Calculated properties

ωB97M-V without VV10//ωB97X-D3(BJ) gives gaseous Sn(SMe)4 (name: tetrakis(methanethiolato)tin) (remark: not checked against measurements) an α_iso (static, electronic) of 26.4 Å³. ωB97M-V without VV10//ωB97X-D3(BJ) gives gaseous Si(SiH3)Cl3 (name: trichloro(silyl)silane) (remark: not checked against measurements) an α_iso (static, electronic) of 14.3 Å³. ωB97M-V without VV10//ωB97X-D3(BJ) predicts that gaseous TeMeCl (name: chloro(methyl)tellurium) (remark: not checked against measurements) has an α_iso (static, electronic) of 10.2 Å³. ωB97M-V without VV10//ωB97X-D3(BJ) predicts that gaseous Cu(acac)(PF3) (name: (acetylacetonato)(trifluorophosphine)copper) (remark: not checked against measurements) has an α_iso (static, electronic) of 17.8 Å³. ωB97M-V without VV10//ωB97X-D3(BJ) gives gaseous Si(CF3)3 (name: tris(trifluoromethyl)silicon) (remark: not checked against measurements) an α_iso (static, electronic) of 11.0 Å³. ωB97M-V without VV10//ωB97X-D3(BJ) gives gaseous GaMe(iBu) (name: isobutyl(methyl)gallium) (remark: not checked against measurements) an α_iso (static, electronic) of 15.4 Å³. ωB97M-V without VV10//ωB97X-D3(BJ) predicts that gaseous GaCl(PH3) (name: chloro(phosphine)gallium) (remark: not checked against measurements) has an α_iso (static, electronic) of 12.1 Å³. ωB97M-V without VV10//ωB97X-D3(BJ) gives gaseous TiCl2(NH2) (name: amidodichlorotitanium) (remark: not checked against measurements) an α_iso (static, electronic) of 10.9 Å³. ωB97M-V without VV10//ωB97X-D3(BJ) gives gaseous BMe2(OSiMe3) (name: dimethyl(trimethylsiloxy)borane) (remark: not checked against measurements) an α_iso (static, electronic) of 15.6 Å³. ωB97M-V without VV10//ωB97X-D3(BJ) predicts that gaseous SiPh(OMe) (name: methoxo(phenyl)silicon) (remark: not checked against measurements) has an α_iso (static, electronic) of 18.1 Å³. ωB97M-V without VV10//ωB97X-D3(BJ) gives gaseous LuF2 (name: lutetium difluoride) (remark: not checked against measurements) an α_iso (static, electronic) of 11.2 Å³. ωB97M-V without VV10//ωB97X-D3(BJ) predicts that gaseous TiOF2 (name: difluorooxotitanium) (remark: not checked against measurements) has an α_iso (static, electronic) of 4.68 Å³. ωB97M-V without VV10//ωB97X-D3(BJ) gives gaseous PO2(OH) (name: hydroxodioxophosphorus) (remark: not checked against measurements) an α_iso (static, electronic) of 4.62 Å³. ωB97M-V without VV10//ωB97X-D3(BJ) gives gaseous Sn(CH2tBu)Cl3 (name: trichloro(neopentyl)tin) (remark: not checked against measurements) an α_iso (static, electronic) of 21.1 Å³. ωB97M-V without VV10//ωB97X-D3(BJ) gives gaseous GeBr4 (name: germanium tetrabromide) (remark: not checked against measurements) an α_iso (static, electronic) of 17.3 Å³. ωB97M-V without VV10//ωB97X-D3(BJ) predicts that gaseous ReF6 (name: rhenium hexafluoride) (remark: not checked against measurements) has an α_iso (static, electronic) of 7.18 Å³. ωB97M-V without VV10//ωB97X-D3(BJ) gives gaseous GeMe2F (name: fluorodimethylgermanium) (remark: not checked against measurements) an α_iso (static, electronic) of 8.90 Å³. ωB97M-V without VV10//ωB97X-D3(BJ) predicts that gaseous Mo(tBu)Cl5 (name: (tert-butyl)pentachloromolybdenum) (remark: not checked against measurements) has an α_iso (static, electronic) of 27.2 Å³. ωB97M-V without VV10//ωB97X-D3(BJ) gives gaseous NiCl2(NMe3) (name: dichloro(trimethylamine)nickel) (remark: not checked against measurements) an α_iso (static, electronic) of 15.2 Å³. ωB97M-V without VV10//ωB97X-D3(BJ) predicts that gaseous ZnMe(StBu) (name: (tert-butanethiolato)(methyl)zinc) (remark: not checked against measurements) has an α_iso (static, electronic) of 16.6 Å³. ωB97M-V without VV10//ωB97X-D3(BJ) gives gaseous AsO2 (name: arsenic dioxide) (remark: not checked against measurements) an α_iso (static, electronic) of 5.41 Å³. ωB97M-V without VV10//ωB97X-D3(BJ) gives gaseous ReO2(NH2) (name: amidodioxorhenium) (remark: not checked against measurements) an α_iso (static, electronic) of 8.03 Å³. ωB97M-V without VV10//ωB97X-D3(BJ) gives gaseous RuH(CO)2 (name: dicarbonylhydridoruthenium) (remark: not checked against measurements) an α_iso (static, electronic) of 10.8 Å³. ωB97M-V without VV10//ωB97X-D3(BJ) gives gaseous HfF2(NMe2) (name: (dimethylamido)difluorohafnium) (remark: not checked against measurements) an α_iso (static, electronic) of 12.5 Å³.